Computed values

## Ba4SrRu3O12 (P63mc)
r²SCAN shifted to the HSE06 gap results
refractive index in the long-wavelength limit: 2.45
electronic part of the relative permittivity (ε_el): 5.99
refractive index at 589 nm: 3.07
long-wavelength birefringence: 0.177
birefringence at 589 nm: 0.437
direct-transition absorption onset at α = 1 × 10⁴ cm⁻¹: 1.89 eV

## (N2H6)(C2O2N8) (P-1)
r²SCAN+rVV10 results
elastic stiffness C44: 14.1 GPa
elastic stiffness C55: 18.9 GPa
elastic stiffness C66: 27.2 GPa
elastic stiffness C14: 7.3 GPa
elastic stiffness C15: 1.3 GPa
elastic stiffness C16: -17.0 GPa

## Al3ZnAg4 (I4/mmm)
DFT-r2SCAN results
mean Bader charge on silver atoms: -0.64 e
mean Bader charge on zinc atoms: 0.08 e
mean Bader charge on aluminum atoms: 0.82 e

## TiCr2Se4 (Cm)
DFT-r2SCAN results
elastic stiffness C46: 0.3 GPa

## In5Cu2Sc4 (P2/m)
DFT-r2SCAN results
shear modulus of elasticity: 44.4 GPa
modulus of elasticity: 112 GPa
Poisson's ratio (μ): 0.26
D_calc: 6.41 g/cm^3
bulk modulus B: 75.6 GPa
universal anisotropy: 0.61

## V2BaO6 (C222)
DFT-r2SCAN results
ΔE(VB1–VB2): 0.08 eV

## BiLa4As3 (Pmmm)
r²SCAN+rVV10 results
V_zz at the Bi nucleus: -5.82 ×10²¹ V/m²
Bi-site field-gradient asymmetry parameter: 0.76
absolute value of eQV_zz/h at the bismuth nucleus: 59.4 MHz
position of the highest-frequency peak in the bismuth NQR spectrum: 9.42 MHz

## Y6RhPd2 (Immm)
DFT-r2SCAN results
ρλ figure of merit along the worst transport axis: 41.4 ×10⁻¹⁶ Ω m²

## Pd2Ba3As2 (Immm)
r²SCAN+rVV10 results
perceptual lightness L*: 69
CIE 1976 a* coordinate: 0.00
yellowness (b*): 4
CIELAB chroma C*: 4

## ZnNi3Ca2Ge4 (P-4m2)
DFT-r2SCAN results
position of the reflectivity dip: 410 nm
reflectance at the local minimum of the reflection spectrum: 33 %

## BaMnS2O8 (R-3)
r²SCAN+U results
elastic stiffness C15: 1.9 GPa

## Yb4Os6O19 (I23)
DFT-r2SCAN results
formation energy per atom: -1.90 eV per atom